Calculated properties

[HSE] Ti2Nb2CN3 (space group Pm, #6), in the unit cell of Nb2W2CN3: mean density of states in a window of roughly ±0.2 eV centred on EF = 0.204 states/eV per atom, DOS spin polarization near EF = 19.22 %, maximum spin magnetic moment on a single atom = 0.595 μ_B
[GGA-PBEsol] ZnPtPd2 (space group P4/mmm): mean density of states in a window of roughly ±0.2 eV centred on EF = 0.945 states/eV per atom, shear modulus (VRH average) = 54.20 GPa, isotropic Young's modulus in the Voigt–Reuss–Hill (VRH) scheme = 149.4 GPa, elastic constant C11 = 239.8 GPa, elastic constant C12 = 183.2 GPa, elastic constant C13 = 184.7 GPa
[LDA (VWN)] AlCu2Pt (space group F-43m, #216): mean density of states in a window of roughly ±0.2 eV centred on EF = 0.320 states/eV per atom, mean magnitude of the group velocity on the Fermi surface = 10.06 10⁵ m/s
[r2SCAN+SOC] LiPt2Y (space group I4/mmm, #139): mean density of states in a window of roughly ±0.2 eV centred on EF = 0.360 states/eV per atom, mean magnitude of the group velocity on the Fermi surface = 6.221 10⁵ m/s
[optB86b-vdW] NiCuTe (space group F-43m): mean density of states in a window of roughly ±0.2 eV centred on EF = 0.527 states/eV per atom, mean magnitude of the group velocity on the Fermi surface = 5.854 10⁵ m/s
[AM05] Y2AuIn (space group P4/mmm): mean density of states in a window of roughly ±0.2 eV centred on EF = 0.622 states/eV per atom
[r2SCAN+D3(BJ)] PdGe2TeS4Se (space group P1, #1), in the unit cell of PdPt2TeS4Se: mean density of states in a window of roughly ±0.2 eV centred on EF = 0.167 states/eV per atom
[LDA+SOC] ScSi2 (space group Cmcm, #63): mean density of states in a window of roughly ±0.2 eV centred on EF = 0.395 states/eV per atom
[SG4] ScAu4 (space group I4/m): mean density of states in a window of roughly ±0.2 eV centred on EF = 0.272 states/eV per atom
[HSE] AuScGe (space group P63mc, #186), -1% uniaxial strain parallel to [11-20]: mean density of states in a window of roughly ±0.2 eV centred on EF = 0.221 states/eV per atom, energy relative to the unstrained structure = 0.803 meV per atom, tension-positive uniaxial stress = -1.359 GPa
[TM] NiCoHfSi3 (space group R3m, #160), (0001)-plane biaxial strain: +1%, cell clamped out of plane: mean density of states in a window of roughly ±0.2 eV centred on EF = 0.352 states/eV per atom, energy relative to the unstrained structure = 3.161 meV per atom, average in-plane normal stress (+ tensile, − compressive) = 3.786 GPa
[LDA] Zn4AuZr (space group P6/mmm, #191), +1.6% biaxial strain parallel to (11-20): mean density of states in a window of roughly ±0.2 eV centred on EF = 0.420 states/eV per atom
[LDA] La2Zn2GeSn (space group P-6m2, #187): mean density of states in a window of roughly ±0.2 eV centred on EF = 0.755 states/eV per atom
[PBEsol+SOC] Sr2MnO2Cl2 (space group I4/mmm), -1.6% uniaxial strain along [001]: mean density of states in a window of roughly ±0.2 eV centred on EF = 0.302 states/eV per atom, maximum spin magnetic moment on a single atom = 4.080 μ_B, largest magnitude of the atomic orbital moment μL = 0.008 μ_B
[BEEF-vdW] Ir7Fe (space group Fm-3m, #225) (remark: not the ground state; doubtful): mean density of states in a window of roughly ±0.2 eV centred on EF = 0.983 states/eV per atom
[GGA-PBEsol] SnSeTe (space group P-3m1, #164): mean density of states in a window of roughly ±0.2 eV centred on EF = 0.628 states/eV per atom
[GGA-PBEsol] GaZn2Nb (space group P4/mmm, #123), -0.75% uniaxial strain parallel to [100]: mean density of states in a window of roughly ±0.2 eV centred on EF = 0.214 states/eV per atom, mean magnitude of the group velocity on the Fermi surface = 7.481 10⁵ m/s, energy relative to the unstrained structure = 0.543 meV per atom, tension-positive uniaxial stress = -1.532 GPa
[r²SCAN] SnTaTiSe6 (space group P3m1, #156), in the unit cell of HfTaSnSe6: mean density of states in a window of roughly ±0.2 eV centred on EF = 0.361 states/eV per atom
[GGA-PBEsol] CdIrF6 (space group R-3): mean density of states in a window of roughly ±0.2 eV centred on EF = 0.859 states/eV per atom, DOS spin polarization near EF = -97.72 %, shear modulus (VRH average) = 13.54 GPa, isotropic Young's modulus in the Voigt–Reuss–Hill (VRH) scheme = 34.27 GPa, elastic constant C11 = 35.45 GPa, elastic constant C12 = 8.69 GPa
[GGA-PBEsol] C54 TiGe2 (space group Fddd), -1% biaxial strain in the (100) plane: mean density of states in a window of roughly ±0.2 eV centred on EF = 0.345 states/eV per atom, energy relative to the unstrained structure = 3.000 meV per atom, average in-plane normal stress (+ tensile, − compressive) = -3.267 GPa
[SOGGA] MoNbVP3 (space group R3, #146), +0.8% biaxial strain parallel to (0001): mean density of states in a window of roughly ±0.2 eV centred on EF = 0.477 states/eV per atom, energy relative to the unstrained structure = 1.324 meV per atom, average in-plane normal stress (+ tensile, − compressive) = 2.161 GPa
[HSE] NiAsS4 (space group C2/m, #12): mean density of states in a window of roughly ±0.2 eV centred on EF = 0.386 states/eV per atom
[r2SCAN+SOC] InTa3 (space group P4/mmm, #123): mean density of states in a window of roughly ±0.2 eV centred on EF = 0.561 states/eV per atom, mean magnitude of the group velocity on the Fermi surface = 3.648 10⁵ m/s
[GGA-PBEsol] AlMg (space group Cmcm, #63): mean density of states in a window of roughly ±0.2 eV centred on EF = 0.425 states/eV per atom, directionally averaged bare plasma frequency = 8.650 eV, ρ × λ (directional average) = 8.223 10⁻¹⁶ Ω m²